Calculated properties

NH2/OH/NH-terminated amorphous Si2N2O (1.7, 3.4 and 3.4 groups/nm², respectively), tricarbonyl(2,3-dimethylbutadiene)ruthenium adsorbed, in-plane cell area 1.18 nm² / ωB97M-V//r2SCAN+rVV10 (remark: not checked against measurements; one patch of a glass that a learned potential made; the slab has a lower form) / molecular adsorption energy (negative if bound) -0.89 eV
bare Ru(0001), dimethylbis(methylcyclopentadienyl)hafnium adsorbed on a full inhibitor layer of aniline (bound by aniline → C6H6N* + ½ H2; 1.9 per nm²), less one molecule per cell,, 1.57 nm² cell / rev-vdW-DF2//r2SCAN+rVV10 (remark: not checked against measurements) / molecular adsorption energy (negative if bound) -1.72 eV
pristine Cu(111), HfCl4 adsorbed on a full inhibitor layer of diethyl disulfide (bound by Et2S2 → 2 C2H5S*; 2.7 per nm²), less one molecule per cell,, in-plane cell area 1.48 nm² / rev-vdW-DF2//r2SCAN+rVV10 (remark: not checked against measurements; the inhibitors move aside, over an unknown barrier; the reference layer relaxed to a lower form) / molecular adsorption energy (negative if bound) -1.53 eV
amorphous HfO2 with 6.7 OH/nm², HfCl4 adsorbed on a full inhibitor layer of 1-hexyne (bound by BuCCH + OH* → C6H9* + H2O; 5.0 per nm²), less one molecule per cell,, in-plane cell area 1.19 nm² / ωB97M-V//r2SCAN+rVV10 (remark: not checked against measurements; it binds more strongly between the inhibitors; one patch of a glass that a learned potential made) / molecular adsorption energy (negative if bound) -0.69 eV
bare cubic TaN(100), distorted, trichloro(cyclopentadienyl)hafnium adsorbed, in-plane cell area 1.54 nm² / optB88-vdW//r2SCAN+rVV10 (remark: not checked against measurements; a structure isn't fully relaxed; its electronic state is in doubt; the ideal slab's distortion is peculiar to this cell) / molecular adsorption energy (negative if bound) -3.31 eV
β-Si3N4(0001) with 6.0 OH and 6.0 NH per nm², carrying the product of Mo(cht)(CO)3 → Mo(cht)(CO)2* + CO, H2 adsorbed, in-plane cell area 1.50 nm² / ωB97M-V//r2SCAN+rVV10 (remark: not checked against measurements; the precursor's own reaction is doubtful; the slab has a lower form) / molecular adsorption energy (negative if bound) -0.09 eV
bare TiN(100) slab, bis(ethylcyclopentadienyl)ruthenium adsorbed on a full inhibitor layer of pentanenitrile (bound by BuCN → C5H8N* + ½ H2; 2.8 per nm²), less one molecule per cell,, in-plane cell area 1.78 nm² / rev-vdW-DF2//r2SCAN+rVV10 (remark: not checked against measurements; its electronic state is in doubt) / molecular adsorption energy (negative if bound) -1.25 eV
a-WO3 surface (4.1 OH nm⁻²) representing the native oxide of tungsten, MoO2Cl2 adsorbed on a full inhibitor layer of 3-hexyne (bound by hexyne + H* → C6H11*; 2.7 per nm²), in-plane cell area 1.46 nm² / optB88-vdW//r2SCAN+rVV10 (remark: not checked against measurements; one patch of a glass that a learned potential made) / molecular adsorption energy (negative if bound) -0.66 eV
AlN(0001), with NH2 on three in four of the top Al atoms and NH3 on the rest, carrying the product of Mo(MeCp)(CO)2(NO) → Mo(MeCp)(CO)(NO)* + CO, H2 adsorbed, in-plane cell area 1.00 nm² / r2SCAN+rVV10 (remark: not checked against measurements; the polar slab has an unscreened field) / molecular adsorption energy (negative if bound) -0.10 eV
pristine Mo(110), dicarbonyl(methylcyclopentadienyl)(nitrosyl)molybdenum adsorbed on a full inhibitor layer of aniline (bound by aniline → C6H6N* + ½ H2; 2.6 per nm²), in-plane cell area 1.54 nm² / optB88-vdW//r2SCAN+rVV10 (remark: not checked against measurements) / molecular adsorption energy (negative if bound) -0.85 eV
amorphous MoO3 with 4.1 OH/nm² (model of the native oxide on Mo), tricarbonyl(trimethylenemethane)ruthenium adsorbed on a full inhibitor layer of bis(dimethylamino)dimethylsilane (bound by SiMe2(NMe2)2 + H* → SiC4H12N* + C2H7N; 2.0 per nm²), in-plane cell area 1.46 nm² / rev-vdW-DF2//r2SCAN+rVV10 (remark: not checked against measurements; one patch of a glass that a learned potential made) / molecular adsorption energy (negative if bound) -0.44 eV
pristine Pt(111), MoCl5 adsorbed on a full inhibitor layer of butanal (bound by butanal → C4H7O* + ½ H2; 5.4 per nm²), in-plane cell area 1.67 nm² / rev-vdW-DF2//r2SCAN+rVV10 (remark: not checked against measurements; the adsorbed precursor is ionized, so this holds only at about one per cell; the reference layer relaxed to a lower form) / molecular adsorption energy (negative if bound) -0.76 eV